First-principles data

When ZrIr$_{2}$Pd (space group P4/mmm) is calculated with r2SCAN+rVV10, the heat of formation is -0.73 eV per atom.
We ran rev-vdW-DF2 on MgAl$_{2}$Se$_{4}$ (space group I$\bar{4}$2m) and found that its heat of formation is -1.00 eV per atom.
When Zn$_{2}$Hg$_{4}$Se$_{5}$Te (space group P3m1) is calculated with SG4, the heat of formation is -0.26 eV per atom.
When Ta$_{2}$TiN$_{3}$ (space group P$\bar{6}$2c) is calculated with r2SCAN meta-GGA, the heat of formation is -1.49 eV per atom.
We ran mBEEF on Hf$_{3}$TaN$_{4}$ (space group P4/mmm) and found that its heat of formation is -1.56 eV per atom.
We ran r2SCAN meta-GGA on AgBaF$_{3}$ (space group Pm$\bar{3}$m) and found that its heat of formation is -2.63 eV per atom.
We ran MACE-MPA-0 (machine-learned potential) on Ge$_{3}$Si$_{6}$C (space group Cm) and found that its heat of formation is 0.20 eV per atom.
We ran PET-OMat-S (machine-learned potential) on Be$_{2}$Zn$_{3}$S$_{2}$Se$_{3}$ (space group R3m) and found that its heat of formation is -0.76 eV per atom.
When BaSrCdSb$_{2}$ (space group Cm) is calculated with SCAN (remark: doubtful: it includes the strain energy of another functional's geometry), the heat of formation is -0.98 eV per atom.
When Cs$_{2}$HfBr$_{2}$I$_{4}$ (space group C2/m) is calculated with DFT (PBEsol), the heat of formation is -1.59 eV per atom.
When La$_{2}$CuOsSi$_{6}$ (space group Amm2) is calculated with PET-OMAD-S (machine-learned potential), the heat of formation is -0.58 eV per atom.
We ran PET-OMat-S (machine-learned potential) on Cu$_{6}$InSn (space group Fm$\bar{3}$m) and found that its heat of formation is 0.04 eV per atom.
When ordered InP$_{0.6}$Sb$_{0.4}$ (space group I$\bar{4}$m2) is calculated with vdW-DF-C09, the heat of formation is -0.08 eV per atom.
We ran PET-OMat-S (machine-learned potential) on BaHfIrAl (space group F$\bar{4}$3m) and found that its heat of formation is 0.17 eV per atom.
When Ba$_{3}$GaO$_{4}$F (space group I4/mcm) is calculated with SevenNet-l3i5 (machine-learned potential), the heat of formation is -2.68 eV per atom.
When InGa$_{2}$BAs$_{4}$ (space group R3m) is calculated with DFT (PBEsol), the heat of formation is -0.01 eV per atom.
Experiment gives MgMoO4 (monoclinic, C2/m) a formation enthalpy of -1400.4 kJ/mol (298 K). We ran HSE06 hybrid DFT on MgMoO$_{4}$ (space group I4$_{1}$/amd) (remark: doubtful: it includes the strain energy of another functional's geometry) and found that its heat of formation is -2.22 eV per atom.
We ran HSE06 hybrid DFT on ordered Ba$_{3}$In$_{0.5}$Ga$_{0.5}$O$_{5}$ (space group I$\bar{4}$2m) and found that its heat of formation is -2.12 eV per atom.
When SnPbSi$_{2}$O$_{8}$ (space group P2/m) is calculated with N12, the heat of formation is -1.82 eV per atom.
When tetragonal YNbO4 (space group I41/a) is calculated with AM05 (remark: doubtful: it includes the strain energy of another functional's geometry), the heat of formation is -3.15 eV per atom.
When TiPt (space group P2$_{1}$/m) is calculated with r2SCAN meta-GGA, the heat of formation is -1.01 eV per atom.
When YMg5 (space group P6/mmm) is calculated with r2SCAN meta-GGA, the heat of formation is -0.01 eV per atom.
We ran OFR2 on Zr$_{2}$PdAu$_{3}$ (space group P4mm) and found that its heat of formation is -0.72 eV per atom.
When ordered Mg$_{0.5}$Hg$_{0.5}$SnAs$_{0.5}$P$_{1.5}$ (space group P1) is calculated with r2SCAN meta-GGA, the heat of formation is -0.22 eV per atom.
We ran PET-OMAD-S (machine-learned potential) on WPtCu (space group P-6m2) and found that its heat of formation is -0.04 eV per atom.
When ordered Sr$_{0.5}$Ca$_{0.5}$PbTe$_{0.5}$S$_{1.5}$ (space group Pm) is calculated with DFT (PBEsol), the heat of formation is -1.23 eV per atom.
We ran PET-OMat-S (machine-learned potential) on ScIr2AuB2 (space group Cmmm) and found that its heat of formation is -0.33 eV per atom.
When SrCu$_{4}$Sb$_{2}$ (space group R$\bar{3}$m) is calculated with DFT (PBEsol), the heat of formation is -0.26 eV per atom.
When Pb2TeSe4S2 (space group C2) is calculated with mBEEF (remark: doubtful: it includes the strain energy of another functional's geometry), the heat of formation is -0.01 eV per atom.
When NbPdS$_{2}$ (space group R$\bar{3}$m) is calculated with DFT (PBEsol), the heat of formation is -0.82 eV per atom.
We ran rVV10 on Pd$_{3}$TeS$_{5}$ (space group Cm) and found that its heat of formation is -0.30 eV per atom.
We ran DFT (PBEsol) on Ti$_{2}$AgCu (space group P4mm) and found that its heat of formation is -0.10 eV per atom.